Relaxed structures from a DFT study of As on P's site at the P core of the 30° Shockley partial in InP (F-43m)

They can include metastable forms and reference structures, such as a clean host or a free molecule. Learned potentials proposed many of the starting structures, and made any amorphous part.

The defect in the dipole's cell (AsIn288P287), relaxed in r2SCAN:
576
Lattice="22.3452 -20.4671 0.9988 21.172 20.4671 -0.9253 0 0 16.707" pbc="T T T"
P 13.006 9.794 -0.407
In 27.55 7.216 -0.256
P 27.513 9.773 -0.256
In 15.435 10.634 -0.275
In 29.908 10.64 -0.341
P 17.897 6.39 -0.228
P 25.143 6.372 -0.196
In 20.316 7.228 -0.193
P 20.285 9.783 -0.207
In 22.699 10.629 -0.203
P 15.467 13.194 -0.249
P 22.699 13.185 -0.162
In 17.891 14.043 -0.171
In 25.105 14.036 -0.197
In 25.219 3.817 -0.136
P 17.964 16.6 -0.076
P 25.132 16.592 -0.112
In 20.387 17.47 -0.054
In 15.867 0.443 0.026
In 22.941 0.414 0.022
P 13.53 -0.475 0.124
In 27.997 -2.979 0.234
In 13.544 -3.032 0.295
P 30.529 -7.227 0.391
P 32.975 -3.74 0.368
In 11.179 -6.575 0.48
In 32.949 -6.32 0.483
P 11.224 -4.06 0.487
P 8.737 -7.285 0.622
In 6.349 -3.002 0.743
In 35.416 -2.927 0.85
P 6.39 -0.436 0.87
In 4.054 0.468 0.989
P 42.961 -0.439 1.102
In 40.566 0.425 1.169
P 4.406 3.004 1.247
P 35.619 -0.395 1.281
In 6.855 3.842 1.303
P 6.921 6.397 1.421
In 35.926 3.884 1.519
P 35.97 6.436 1.559
In 9.36 7.209 1.617
As 9.98 -0.624 1.68
P 11.907 2.943 1.719
P 33.521 3.126 1.69
In 31.146 7.284 1.703
P 31.13 9.831 1.731
In 11.795 10.676 1.664
In 14.316 3.843 1.843
P 14.25 6.396 1.763
P 28.762 6.385 1.827
P 16.656 9.792 1.824
In 26.309 10.62 1.839
In 28.827 3.824 1.888
P 21.524 6.376 1.903
In 16.675 7.236 1.851
In 23.936 7.221 1.893
P 23.901 9.776 1.883
In 19.076 10.636 1.881
P 19.093 13.193 1.92
P 26.299 13.175 1.877
In 21.507 14.046 1.937
P 31.263 -0.454 1.978
P 19.185 2.976 1.952
P 26.427 2.968 1.956
In 21.598 3.821 1.967
P 21.566 16.603 2.03
In 23.976 17.47 2.002
P 24.176 -0.442 2.108
In 19.349 0.427 2.131
In 26.577 0.414 2.07
P 16.949 -0.426 2.181
In 12.319 0.446 2.15
P 19.529 -17.483 2.299
In 21.935 -16.618 2.252
P 22.006 -14.06 2.337
In 24.421 -13.209 2.342
In 21.995 -6.392 2.339
P 21.929 -3.837 2.262
In 17.103 -2.98 2.298
In 24.342 -2.993 2.269
In 33.508 0.66 2.333
In 17.2 -13.194 2.399
P 24.445 -10.65 2.372
P 17.202 -10.639 2.427
In 19.61 -9.794 2.376
In 26.865 -9.805 2.417
P 19.584 -7.238 2.358
P 26.856 -7.246 2.384
In 14.751 -6.406 2.447
P 14.709 -3.848 2.406
P 29.232 -3.838 2.356
In 31.652 -2.951 2.393
In 29.278 -6.395 2.46
In 9.961 -3.164 2.495
P 31.728 -10.683 2.561
In 12.375 -9.823 2.567
P 12.357 -7.273 2.608
P 34.163 -7.217 2.599
In 7.526 -6.45 2.719
In 36.598 -6.398 2.828
P 7.547 -3.9 2.782
In 7.76 0.46 2.836
P 36.658 -3.839 2.92
In 39.105 -3.008 3.019
P 2.974 -0.437 3.102
P 39.37 -0.459 3.239
In 0.584 0.436 3.163
In 36.979 0.373 3.35
P 8.124 2.952 3.385
P 37.098 2.958 3.572
In 10.592 3.726 3.746
P 10.584 6.311 3.728
In 34.774 7.265 3.665
In 32.379 3.985 3.806
P 32.344 6.513 3.795
In 13.001 7.217 3.834
P 13.006 9.79 3.772
In 29.925 10.653 3.833
In 27.557 7.234 3.917
P 27.524 9.79 3.919
In 15.431 10.639 3.902
P 15.455 13.202 3.929
P 15.531 2.973 3.969
P 30.035 2.966 3.963
In 17.958 3.82 4.026
In 25.219 3.821 4.037
P 17.89 6.377 3.951
P 25.151 6.378 3.978
In 20.31 7.223 3.986
P 20.287 9.781 3.97
In 22.701 10.632 3.975
P 22.713 13.192 4.014
In 17.88 14.043 4.011
In 25.122 14.049 3.98
In 30.123 0.387 4.106
P 22.816 2.97 4.063
P 17.943 16.6 4.114
P 25.186 16.612 4.063
In 20.363 17.465 4.128
P 27.732 -0.452 4.196
P 20.584 -0.437 4.206
In 15.68 0.428 4.242
In 22.977 0.419 4.187
P 23.13 -17.473 4.338
In 25.549 -16.61 4.343
In 20.721 -2.989 4.345
In 18.316 -16.629 4.397
P 25.628 -14.053 4.435
In 20.796 -13.209 4.43
P 23.208 -7.243 4.435
In 18.378 -6.395 4.449
P 18.318 -3.84 4.379
P 25.564 -3.846 4.377
In 27.984 -2.994 4.419
P 13.245 -0.433 4.379
P 18.389 -14.066 4.474
In 28.052 -13.205 4.501
P 20.813 -10.649 4.463
P 28.091 -10.643 4.517
In 16.001 -9.801 4.527
In 23.227 -9.8 4.457
P 15.975 -7.248 4.518
In 25.627 -6.401 4.462
P 32.99 -3.729 4.542
In 13.481 -2.987 4.475
P 13.603 -10.658 4.622
In 30.519 -9.794 4.629
P 30.533 -7.221 4.567
In 11.119 -6.375 4.678
In 32.953 -6.311 4.658
P 11.069 -3.786 4.702
P 8.733 -7.261 4.798
In 6.429 -3.005 4.912
In 35.456 -2.97 5.02
P 6.715 -0.442 5.018
In 4.276 0.431 5.147
In 33.594 0.652 5.13
P 42.881 -0.442 5.293
In 40.491 0.428 5.372
P 4.441 2.986 5.416
P 35.84 -0.472 5.484
In 6.876 3.83 5.471
P 6.93 6.389 5.588
In 35.953 3.893 5.678
P 35.978 6.442 5.741
In 9.364 7.21 5.786
In 11.795 10.677 5.839
P 11.841 2.888 5.925
P 33.565 3.103 5.863
P 14.23 6.361 5.944
In 31.139 7.294 5.902
P 31.128 9.838 5.914
In 14.275 3.797 6.031
In 28.815 3.829 6.03
P 28.757 6.389 6
In 16.658 7.218 6.025
P 16.649 9.778 5.997
In 26.311 10.619 6.016
P 19.193 2.976 6.127
P 26.418 2.969 6.13
In 21.605 3.822 6.143
P 21.528 6.376 6.078
In 23.94 7.22 6.066
P 23.902 9.776 6.059
In 19.071 10.627 6.055
P 19.093 13.185 6.092
P 26.298 13.174 6.06
In 21.507 14.043 6.108
P 31.47 -0.382 6.18
P 21.571 16.602 6.195
In 23.98 17.476 6.161
P 16.979 -0.438 6.286
P 24.149 -0.446 6.3
In 19.371 0.426 6.27
In 26.539 0.415 6.271
In 21.921 -16.615 6.431
P 21.925 -3.839 6.448
P 19.512 -17.48 6.477
P 22 -14.057 6.514
In 24.414 -13.198 6.521
P 24.446 -10.641 6.548
P 19.582 -7.237 6.542
In 21.994 -6.394 6.521
P 14.713 -3.858 6.535
P 29.259 -3.815 6.529
In 17.105 -2.99 6.455
In 24.338 -2.995 6.451
In 17.207 -13.19 6.575
P 17.204 -10.636 6.612
In 19.611 -9.793 6.557
In 26.868 -9.795 6.597
P 26.866 -7.235 6.561
In 14.76 -6.414 6.606
In 29.291 -6.377 6.636
In 31.682 -2.906 6.569
In 12.106 0.405 6.565
P 31.729 -10.683 6.735
In 12.377 -9.833 6.705
P 12.365 -7.285 6.704
P 34.161 -7.216 6.776
In 7.527 -6.454 6.907
In 9.926 -3.105 6.92
In 36.595 -6.401 7.018
P 7.527 -3.906 7.001
P 36.646 -3.844 7.128
In 39.084 -2.993 7.208
P 2.996 -0.428 7.198
In 7.679 0.451 7.238
In 0.602 0.437 7.282
P 39.31 -0.442 7.462
In 36.918 0.452 7.606
P 8.089 2.97 7.582
P 9.932 -0.629 7.741
P 37.099 3.007 7.762
In 34.762 7.276 7.841
In 10.56 3.747 7.941
P 10.575 6.325 7.907
P 13.005 9.791 7.947
In 32.365 3.901 7.953
P 32.353 6.455 7.962
In 12.997 7.219 8.01
In 29.909 10.64 8.014
P 15.556 2.976 8.141
P 29.999 3 8.128
P 17.895 6.388 8.125
In 27.55 7.217 8.098
P 20.285 9.782 8.147
P 27.514 9.774 8.097
In 15.434 10.632 8.079
P 15.466 13.193 8.105
In 30.178 0.452 8.21
P 22.813 2.967 8.243
In 17.97 3.837 8.196
In 25.22 3.818 8.217
P 25.143 6.373 8.158
In 20.315 7.227 8.161
In 22.698 10.628 8.151
P 22.699 13.185 8.192
In 17.89 14.042 8.183
In 25.105 14.035 8.157
P 25.129 16.59 8.242
P 27.785 -0.435 8.342
P 17.963 16.6 8.278
In 20.385 17.469 8.3
P 20.54 -0.433 8.394
In 15.861 0.443 8.387
In 22.944 0.414 8.377
P 23.136 -17.474 8.504
In 25.557 -16.612 8.503
In 20.704 -2.985 8.523
P 13.524 -0.481 8.492
In 18.329 -16.619 8.583
P 25.631 -14.055 8.602
In 20.799 -13.205 8.611
P 20.819 -10.646 8.64
In 23.232 -9.797 8.636
P 23.216 -7.24 8.612
In 18.365 -6.391 8.629
In 25.634 -6.394 8.637
P 18.297 -3.834 8.56
P 25.577 -3.838 8.552
In 13.55 -3.037 8.647
In 27.997 -2.979 8.588
P 18.393 -14.059 8.654
In 28.058 -13.216 8.672
P 28.091 -10.652 8.693
In 15.986 -9.797 8.705
P 15.957 -7.24 8.701
P 30.529 -7.227 8.745
P 32.975 -3.74 8.721
P 13.577 -10.635 8.801
In 30.517 -9.799 8.805
In 11.177 -6.571 8.839
In 32.949 -6.319 8.837
P 11.228 -4.054 8.849
P 8.737 -7.284 8.976
In 6.346 -3.006 9.096
In 35.416 -2.927 9.203
P 6.392 -0.442 9.231
In 4.058 0.471 9.351
P 42.958 -0.44 9.457
In 40.564 0.425 9.523
P 35.619 -0.395 9.634
P 4.407 3.005 9.602
In 6.859 3.835 9.663
P 6.921 6.392 9.777
In 35.926 3.883 9.873
P 35.97 6.434 9.913
P 9.976 -0.639 9.986
P 33.521 3.126 10.043
In 9.36 7.209 9.97
In 11.795 10.675 10.017
P 11.893 2.922 10.07
P 14.245 6.384 10.116
In 31.146 7.285 10.057
P 31.131 9.831 10.085
In 14.303 3.827 10.196
In 28.827 3.824 10.241
P 28.762 6.385 10.181
In 16.67 7.229 10.204
In 23.937 7.223 10.246
P 16.654 9.787 10.177
P 23.904 9.779 10.237
In 19.074 10.633 10.234
In 26.312 10.625 10.193
P 26.305 13.182 10.23
P 31.263 -0.454 10.331
P 19.184 2.976 10.305
P 26.428 2.969 10.31
In 21.598 3.822 10.321
P 21.525 6.377 10.256
P 19.091 13.191 10.274
In 21.506 14.044 10.29
In 26.578 0.415 10.424
P 21.565 16.602 10.384
In 23.975 17.468 10.356
P 16.95 -0.428 10.535
P 24.178 -0.442 10.462
In 12.245 0.41 10.493
In 19.35 0.427 10.485
In 21.934 -16.618 10.606
P 21.93 -3.838 10.616
In 24.343 -2.993 10.623
P 19.528 -17.483 10.654
P 22.005 -14.06 10.691
In 24.42 -13.209 10.697
P 24.445 -10.65 10.726
In 19.61 -9.794 10.73
P 19.585 -7.238 10.712
P 26.856 -7.246 10.739
In 21.996 -6.392 10.693
P 29.232 -3.838 10.709
In 17.104 -2.981 10.652
In 31.652 -2.951 10.747
In 33.508 0.659 10.686
In 17.2 -13.194 10.752
P 17.203 -10.639 10.781
In 26.865 -9.804 10.772
In 14.754 -6.407 10.801
In 29.278 -6.395 10.813
P 14.711 -3.85 10.761
In 9.963 -3.105 10.83
P 31.727 -10.683 10.915
In 12.376 -9.825 10.92
P 12.359 -7.274 10.961
P 34.163 -7.217 10.953
In 7.533 -6.436 11.072
P 7.559 -3.885 11.133
In 36.597 -6.398 11.181
In 7.823 0.43 11.16
P 36.657 -3.839 11.273
In 39.104 -3.008 11.372
P 2.969 -0.439 11.455
In 0.581 0.437 11.517
P 39.368 -0.46 11.592
In 36.978 0.373 11.704
P 8.137 2.93 11.734
P 37.098 2.957 11.926
In 34.775 7.264 12.018
In 10.594 3.729 12.098
P 10.585 6.312 12.081
P 32.345 6.513 12.149
P 13.006 9.789 12.125
In 32.379 3.985 12.159
In 13.002 7.216 12.186
In 29.925 10.656 12.186
P 15.528 2.972 12.321
P 30.035 2.966 12.317
P 17.889 6.375 12.304
P 25.152 6.379 12.331
In 20.309 7.223 12.339
In 27.557 7.235 12.27
P 20.287 9.781 12.323
P 27.524 9.792 12.272
In 15.431 10.638 12.255
In 22.701 10.633 12.328
P 15.455 13.201 12.282
In 25.124 14.05 12.333
P 22.816 2.97 12.416
In 17.956 3.819 12.379
In 25.219 3.822 12.39
P 22.715 13.192 12.367
In 17.88 14.042 12.364
P 25.189 16.612 12.415
In 22.978 0.419 12.54
In 30.123 0.387 12.46
P 17.943 16.599 12.467
In 20.363 17.464 12.481
P 27.732 -0.452 12.55
P 20.585 -0.438 12.558
In 15.666 0.427 12.585
P 23.13 -17.473 12.692
In 25.55 -16.61 12.698
P 18.318 -3.841 12.733
P 25.564 -3.846 12.731
In 20.721 -2.989 12.699
P 13.229 -0.437 12.713
In 18.316 -16.629 12.751
P 18.388 -14.066 12.828
P 25.628 -14.053 12.789
In 20.795 -13.209 12.785
P 20.812 -10.649 12.817
In 23.226 -9.8 12.811
P 23.208 -7.243 12.789
In 18.378 -6.395 12.803
In 25.627 -6.401 12.816
In 13.478 -2.989 12.827
In 27.984 -2.994 12.772
In 28.053 -13.207 12.856
P 28.091 -10.645 12.871
In 16.002 -9.8 12.88
P 15.976 -7.248 12.873
P 30.533 -7.222 12.921
P 32.99 -3.729 12.896
P 13.604 -10.659 12.975
In 30.519 -9.794 12.983
In 11.116 -6.368 13.022
In 32.953 -6.311 13.012
P 11.062 -3.778 13.036
P 8.732 -7.257 13.152
In 6.431 -2.998 13.263
P 6.726 -0.437 13.348
In 35.456 -2.97 13.374
In 4.285 0.43 13.488
In 33.594 0.652 13.485
P 42.878 -0.443 13.645
In 40.489 0.428 13.726
P 35.84 -0.472 13.838
P 4.445 2.984 13.768
In 6.885 3.818 13.82
P 6.934 6.381 13.939
In 35.952 3.893 14.032
P 35.978 6.442 14.095
In 9.365 7.208 14.139
P 33.565 3.103 14.216
In 11.795 10.677 14.192
P 11.847 2.893 14.275
P 14.232 6.364 14.298
In 31.139 7.295 14.255
P 31.128 9.839 14.266
In 14.278 3.8 14.385
In 28.815 3.83 14.383
P 21.528 6.376 14.431
P 28.757 6.389 14.353
In 16.66 7.22 14.379
In 23.94 7.22 14.42
P 16.65 9.78 14.35
P 23.903 9.776 14.413
In 19.072 10.627 14.409
In 26.31 10.619 14.37
P 19.094 13.186 14.445
P 26.298 13.174 14.413
P 31.47 -0.382 14.534
P 19.193 2.976 14.479
P 26.418 2.969 14.483
In 21.605 3.822 14.496
In 21.508 14.044 14.461
P 21.573 16.602 14.548
In 23.982 17.477 14.513
P 16.975 -0.436 14.629
In 19.368 0.426 14.619
In 26.539 0.415 14.624
P 24.149 -0.446 14.654
P 19.512 -17.48 14.83
In 21.92 -16.615 14.785
P 21.925 -3.839 14.802
In 17.101 -2.989 14.808
In 24.338 -2.995 14.805
P 22 -14.057 14.868
In 17.207 -13.19 14.929
In 24.413 -13.198 14.874
P 24.446 -10.641 14.902
In 19.611 -9.792 14.911
In 26.868 -9.795 14.95
P 19.581 -7.237 14.897
P 26.866 -7.235 14.915
In 21.993 -6.394 14.874
P 14.708 -3.856 14.89
P 29.259 -3.815 14.883
In 31.682 -2.906 14.923
In 12.105 0.406 14.897
P 17.203 -10.636 14.966
P 12.362 -7.283 15.049
In 14.758 -6.412 14.959
In 29.291 -6.377 14.989
P 31.729 -10.684 15.089
In 12.376 -9.831 15.055
P 34.161 -7.217 15.129
In 7.526 -6.451 15.261
In 9.927 -3.108 15.258
In 36.595 -6.401 15.371
P 7.526 -3.904 15.354
P 36.646 -3.844 15.481
P 2.998 -0.427 15.54
In 39.084 -2.993 15.561
In 0.604 0.437 15.632
In 7.68 0.451 15.575
P 39.31 -0.442 15.816
P 8.093 2.968 15.937
P 9.937 -0.629 16.017
In 36.918 0.453 15.959
P 37.099 3.007 16.116
In 34.762 7.278 16.195
In 10.566 3.747 16.292
In 32.365 3.902 16.307
P 10.577 6.326 16.26
P 32.353 6.456 16.315
In 12.998 7.222 16.363
P 15.559 2.978 16.495
P 29.999 3 16.482
In 17.972 3.838 16.549
In 30.178 0.453 16.563
P 22.812 2.967 16.597
P 20.537 -0.433 16.745
P 27.784 -0.435 16.696
P 23.137 -17.474 16.857
In 18.329 -16.619 16.937
In 25.559 -16.613 16.854
P 18.295 -3.833 16.912
P 25.577 -3.838 16.905
In 20.702 -2.985 16.876
P 18.393 -14.058 17.008
P 25.632 -14.056 16.954
In 20.799 -13.205 16.965
In 28.059 -13.218 17.02
P 28.091 -10.653 17.044
P 20.819 -10.646 16.994
In 23.231 -9.797 16.99
P 23.216 -7.24 16.966
In 18.363 -6.39 16.982
In 25.634 -6.394 16.991
In 15.985 -9.796 17.058
P 15.955 -7.238 17.054
P 13.575 -10.632 17.154
In 30.518 -9.8 17.158
